Simulation summary

At the r²SCAN level, a Si dangling bond (backed by two Si and one O) near the interface of HfO2/SiO2 on Si(001) (0.6 Å into the Si from interface 1, the upper (001) face of Si against SiO2, total charge 0, reaction: Si• + H2 → Si-H + H) (remark: one path at one site in one model; the same calculation in HSE06 missed its lab check) shows a reaction energy from separated reactants to separated products of 1.12 eV.
According to HISS, an unsaturated bond on a Ge atom bonded to three other Ge atoms, close to the interface of SiO₂ on Ge(001) (0.7 Å into the Ge from interface 1, total charge 0, reaction: Ge• + HF → Ge-F + H) (remark: one path at one site in one model; an end point may not be fully relaxed; not checked against measurements) has a reaction energy from separated reactants to separated products of 1.31 eV.